Calculated properties

## barium iron carbide (BaFe2C2) (I4/mmm), neutral Ba monovacancy (V(Ba)), supercell of 25 atoms
PBEsol results
density of states within about 0.4 eV of the Fermi energy: 0.706 states/eV per atom

## CrVO4-type indium orthovanadate
HSE06 results
remark: doubtful: it includes the strain energy of another functional's geometry
ΔEf: -2.16 eV per atom

## In2Ga2SnO8 (C2/m), neutral Sn-on-In antisite, 39-atom cell, from the pure elements
HSE06 results
remark: doubtful: it includes the strain energy of another functional's geometry
energy of formation: 1.33 eV

## Pt3Cu5 (Cmmm), Li substituting for Cu (site 1 of 3), 1 in 20
PBEsol results
substitutional energy: -0.45 eV

## BiScSb2Se6 (Cm)
LDA results
average electron effective mass: 0.31 m_0

## intermetallic ScNiCu (100) surface (Cmcm), t_film = 7.9 Å
HSE06 results
computed electronic band gap: 0.00 eV

## Mo2ReSnS8 (Imm2), Fe substituting for Mo, 1 in 4
HSE06 results
density of states within about 0.4 eV of the Fermi energy: 0.111 states/eV per atom

## ordered GaAs0.5Sb0.5 (P1), Te substituting for As (Te(As)) (site 2 of 2), 1 out of 8
PBEsol results
remark: doubtful
substitutional energy: 0.54 eV

## AuSb3Se3 (P21/m), Bi substituting for Sb (next to 2 Au and 3 Se), 1 in 12
HSE06 results
substitutional energy: -0.05 eV

## cesium indium bromide (CsInBr2) (C2/c)
WC results
computed electronic band gap: 2.25 eV

## Ga4P3Sb (Cm), (010) surface, 7.9 Å film
r2SCAN results
VBM depth below vacuum: 5.34 eV

## iron diboride (10-10) surface (P6_3/mmc), t_film = 4.8 Å
PBEsol results
density of states within about 0.2 eV of the Fermi energy: 0.433 states/eV per atom
degree of spin polarisation around EF: -40.19 %
maximum spin magnetic moment on a single atom: 0.874 Bohr magnetons

## intermetallic TaVPt6 (P4/mmm), Nb substituting for vanadium (Nb(V)), 1 out of 4
r2SCAN results
remark: doubtful
density of states within about 0.4 eV of the Fermi energy: 0.597 states/eV per atom
degree of spin polarisation around EF: 50.02 %

## intermetallic Ca2MgAu (110) surface (P4/mmm), t_film = 7.6 Å
r2SCAN results
remark: doubtful
density of states within about 0.2 eV of the Fermi energy: 0.820 states/eV per atom

## hafnium zirconium molybdenum carbide (HfZr2MoC4) (R3m), (11-20) slab, t_film = 8.1 Å
HSE06 results
computed electronic band gap: 0.00 eV

## Au3In (Pmmn), (001) surface, 15.4 Å film
optB88-vdW results
remark: doubtful: it includes the strain energy of another functional's geometry
surface energy σ: 0.73 J/m2

## scandium tin germanide (Sc6Sn2Ge) (P31m), neutral Sc monovacancy (V(Sc)) (11-fold site), supercell size: 27 atoms, reference: pure elements
PET-MAD-S 1.6 (machine-learned potential) results
energy of formation: 2.34 eV

## Ru2CaS4O2 (C2)
PBEsol results
density of states within about 0.4 eV of the Fermi energy: 0.636 states/eV per atom

## intermetallic ZrPdNiSn (F-43m), Hf substituting for Zr (Hf(Zr)), 1 out of 8
r2SCAN+rVV10 results
substitutional energy: 0.12 eV

## magnesium mercury zinc sulfide (MgHgZnS3) (P3m1), neutral Zn monovacancy (V(Zn)) (site 2 of 2), supercell size: 48 atoms, reference: pure elements
MS-PBEl results
remark: doubtful: it includes the strain energy of another functional's geometry
energy of formation: 3.69 eV

## Y2PtZn3 (Pmm2), neutral Zn vacancy (next to 1 Pt and 2 Zn), 24-atom cell
r2SCAN results
average displacement of first-nearest-neighbor atoms away from the defect site: 0.027 Å
maximum host-atom displacement Δr_max: 0.115 Å

## HCdOF (010) surface (Pmn2_1), t_film = 11.0 Å
r2SCAN+rVV10 results
surface energy σ: 0.58 J/m2

## Li4Cd4TiAg (P4/m)
r2SCAN results
remark: doubtful: the cell and its end members may not have kept one structure
mixing energy relative to Li2Cd2Ag and Li2Cd2Ti in the P4/m structure: 72.92 meV atom⁻¹

## barium gold germanide (Ba3Au2Ge4) (C2/m)
r2SCAN results
shortest interatomic distance d_min: 2.496 Å

## intermetallic MgSc2Ir (Fm-3m), Hf substituting for Sc (Hf(Sc)), 1 out of 16
HSE12s results
density of states within about 0.4 eV of the Fermi energy: 0.561 states/eV per atom

## vanadium molybdenum germanide (V3MoGe8) (Immm)
r2SCAN results
density: 7.853 g cm⁻³
mean nearest-neighbor separation: 2.642 Å
lattice parameter a: 4.634 Å
b: 8.178 Å
c: 9.261 Å
average nearest-neighbor distance around Mo (CN = 10): 2.702 Å

## barium molybdenum tungsten oxide (BaMoWO6) (P312)
OFR2 results
remark: doubtful: it includes the strain energy of another functional's geometry
mixing energy relative to BaW2O6 and BaMo2O6 in the C2/m structure: 57.02 meV atom⁻¹

## NbTiCN (P4mm)
PBEsol results
density of states within about 0.4 eV of the Fermi energy: 0.401 states/eV per atom

## IrSnTe4 (C2/m), (010) surface, 4.1 Å film
r2SCAN results
remark: doubtful: it includes the strain energy of another functional's geometry
surface energy σ: 0.46 J/m2

## Mg3RhAg2 (P-3m1)
r2SCAN results
ΔEf: -0.31 eV per atom

## cerium monoantimonide (001) surface (Fm-3m), t_film = 6.3 Å
r2SCAN results
work function Φ: 3.75 eV

## beryllium cadmium selenide (BeCdSe2) (Pmn2_1), (100) slab, t_film = 5.8 Å
PET-MAD-S 1.6 (machine-learned potential) results
surface energy σ: 0.39 J/m2